Simulation summary

The defect pair of platinum and off-center nitrogen, each replacing one nickel atom, in NiSi (nickel monosilicide) (Pnma) (MnP type structure, 96-site supercell, 3.44 Å apart, on lattice sites 2.65 Å apart, sharing no host neighbours, N beside 3 Si and 1 Ni) was studied in r²SCAN, where its shortest N-Si distance equals 1.80 Å and its displacement of N off the lattice site equals 1.01 Å.